First-principles data

formula & space group & case & functional & result \\
\hline
MoNiPtV & Pmmm & - & DFT-r2SCAN & volume 13.5 Å³ per atom \\
Ge$_4$O$_7$S & R3 & - & CAM-B3LYP & onset of strong absorption (10 per μm) 4.639 eV; reflectance at 589 nm 13.62 %; refractive index at 589 nm 2.170; extinction coefficient at 589 nm 0.000; refractive index at 193 nm 2.459; extinction coefficient at 193 nm 0.516 \\
Ba2Cu2ZnO2S2 & I4/mmm & - & LDA+U & volume 15.9 Å³ per atom \\
La4NiPdN4 & Cmmm & +3.6% biaxial strain in the (001) plane, other dimensions held & DFT-HSE06 & calculated band gap 0.00 eV \\